Simulation summary

## Zr₃CuP (#63)
BEEF-vdW results
average DOS within approximately ±0.2 eV of the Fermi level: 0.946 states/eV per atom

## Ru₂Cu₃PtAl₆ (#123)
PBEsol+SOC results
average DOS within approximately ±0.4 eV of the Fermi level: 0.289 states/eV per atom

## MgZnCo₄S₈ (#216)
DFT (PBEsol) results
calculated band gap Eg: 0.5 eV

## CeAuOS (#67)
LDA+U+SOC results
net magnetic moment μ: 0.2 μ_B/atom

## Sc₂Re₂BC₂ (#1)
DFT (PBEsol) results
cell volume per atom: 13 Å³/atom

## CdGe2Br6 (C2/m), on the lattice of PbGe2Br6
Hartree-Fock results
median optical transition energy E_med: 12.28 eV

## Lu₂Bi₄O₉ (#12)
vdW-DF-C09 results
remark: doubtful: it includes the strain energy of another functional's geometry
formation energy: -2.2 eV/atom

## Zr₃GeP (#8), Cm order with 50% unlike pairs
HSE06 hybrid DFT results
calculated band gap Eg: 0.0 eV

## NbPd2 (Immm), +2.4% biaxial strain in the (001) plane
r²SCAN+SOC results
cell volume per atom: 16 Å³/atom

## Ba₂Mg₂Sb₃ (#12), +1% uniaxial strain along [001], other dimensions held
DFT (PBEsol) results
E_strained − E_unstrained: 0.712 meV per atom
uniaxial normal stress (compression negative): 0.713 GPa

## C₃H₂₀Cl₂N₂O₅Pt (#2), at 2 GPa
r²SCAN+D3(BJ) results
change in cell volume: -9.173 %

## Ba₃CaGe₂O₉ (#164)
r2SCAN meta-GGA results
cell volume per atom: 14 Å³/atom

## C₇H₆N₄Se₃ (#2)
HSE06+D3 results
ρ_calc: 2.354 g cm⁻³
nearest-neighbor distance averaged over all atoms: 1.320 Å
a-axis lattice constant: 8.149 Å
lattice constant b: 8.388 Å
length of lattice vector c: 8.748 Å
mean first-shell distance at the Se site: 2.109 Å

## Ti₃TaCo₄Al₄ (#25)
r2SCAN meta-GGA results
distance from Ta to its farthest first-shell neighbor: 2.831 Å

## Sc₄Co₂NiZn (#166)
HSE03 results
cell volume per atom: 16 Å³/atom

## CSe₂ (#136), at 3 GPa, started as P41212
HSE06+D3 results
cell volume per atom: 25 Å³/atom

## CaHgPH (P63mc)
WC results
CBM effective mass: 0.28 mₑ

## TiV₅Cr₂ (#139)
HSE06 hybrid DFT results
remark: doubtful: a missing or small moment may come from starting with too little spin, or none
average DOS within approximately ±0.2 eV of the Fermi level: 1.086 states/eV per atom

## C18H14O2Se2 (P-1), -1.5% biaxial strain in the (010) plane
r²SCAN+rVV10+SOC results
remark: doubtful
directionally averaged hole effective mass (harmonic mean): 1.222 mₑ

## Ni₂Se₃ (#63)
rev-vdW-DF2 results
onset energy of strong light absorption (abs. coeff. 10/μm): 0.630 eV
reflectivity R(λ = 589 nm): 48.57 %
real part of the complex refractive index at 589 nm: 3.298
k (589 nm): 2.679
real part of the complex refractive index at 193 nm: 1.642
k (193 nm): 1.411

## Cu2MnI4 (Fmm2), on the lattice of Cu2CoI4
DFT (PBEsol) results
remark: doubtful
directionally averaged hole effective mass (harmonic mean): 0.645 mₑ

## FeCu₄S₅ (#82)
BEEF-vdW results
cell volume per atom: 18 Å³/atom

## Ge₃Si₃C₄ (#44)
GFN1-xTB (tight binding) results
average DOS within approximately ±0.2 eV of the Fermi level: 0.130 states/eV per atom

## Ba2SrFe3O9 (P-3m1), +0.75% shear strain between [11-20] and [1-100]
SevenNet-0 (machine-learned potential) results
E_strained − E_unstrained: 0.113 meV per atom
stress in shear: 0.387 GPa